Computed values

Formula; Space group; System; Method; Remark; Result
Nb2VSe4; C2/m; (010) surface, 3.4 Å film; PBEsol+DMFT; not the ground state; "largest long-lived d-shell local moment in the paramagnetic state 2.860 μ_B; largest unscreened (instantaneous) d-shell local moment 3.110 μ_B"
Co3CuAl2; P3m1; -; PBEsol+DMFT; -; "largest long-lived d-shell local moment in the paramagnetic state 0.569 μ_B; largest unscreened (instantaneous) d-shell local moment 1.522 μ_B; ratio of the quasiparticle effective mass to the band mass 1.849"
TiFe2Si; Fm-3m; -; PBEsol+DMFT; -; "largest long-lived d-shell local moment in the paramagnetic state 0.000 μ_B; largest unscreened (instantaneous) d-shell local moment 1.598 μ_B"
Rb2LiVO4; Cmc21; neutral oxygen vacancy (Vac_O) (site 3 of 3), calculated in a cell of 32 atoms; PBEsol+DMFT; -; "largest long-lived d-shell local moment in the paramagnetic state 0.772 μ_B; largest unscreened (instantaneous) d-shell local moment 1.500 μ_B"
anticotunnite Li2O; -; palladium substituting for lithium (PdLi) (3-fold site), with 6.25% palladium; PBEsol+DMFT; -; "largest long-lived d-shell local moment in the paramagnetic state 0.820 μ_B; largest unscreened (instantaneous) d-shell local moment 0.944 μ_B"
Fe2GaB2; Cmmm; -; PBEsol+DMFT; -; "largest long-lived d-shell local moment in the paramagnetic state 0.750 μ_B; largest unscreened (instantaneous) d-shell local moment 1.823 μ_B; ratio of the quasiparticle effective mass to the band mass 2.188"
TiAu3Zn2; P4/mmm; (1 1 0)-oriented surface, 4.3-Å-thick slab; PBEsol+DMFT; -; "largest long-lived d-shell local moment in the paramagnetic state 1.012 μ_B; largest unscreened (instantaneous) d-shell local moment 1.886 μ_B; ratio of the quasiparticle effective mass to the band mass 1.764"
NbCo4Pt; F-43m; neutral platinum vacancy (VPt), calculated in a cell of 24 atoms; PBEsol+DMFT; -; "largest long-lived d-shell local moment in the paramagnetic state 0.641 μ_B; largest unscreened (instantaneous) d-shell local moment 1.755 μ_B"
gamma-MnP4; -; iron substituting for manganese (FeMn) (site 2 of 2), sublattice concentration 1/8; PBEsol+DMFT; -; "largest long-lived d-shell local moment in the paramagnetic state 0.734 μ_B; largest unscreened (instantaneous) d-shell local moment 1.771 μ_B"
Co3Zn; P-6m2; (11-20)-oriented surface, 5.0-Å-thick slab; PBEsol+DMFT; -; "largest long-lived d-shell local moment in the paramagnetic state 1.509 μ_B; largest unscreened (instantaneous) d-shell local moment 1.838 μ_B; ratio of the quasiparticle effective mass to the band mass 3.695"
CrRhPt14; P4/mmm; neutral platinum vacancy (VPt) (site 1 of 5), calculated in a cell of 32 atoms; PBEsol+DMFT; -; "largest long-lived d-shell local moment in the paramagnetic state 2.918 μ_B; largest unscreened (instantaneous) d-shell local moment 3.333 μ_B"
Rb2NiCl5; I4mm; barium substituting for rubidium (BaRb), sublattice concentration 1/8; PBEsol+DMFT; -; "largest long-lived d-shell local moment in the paramagnetic state 1.572 μ_B; largest unscreened (instantaneous) d-shell local moment 1.716 μ_B"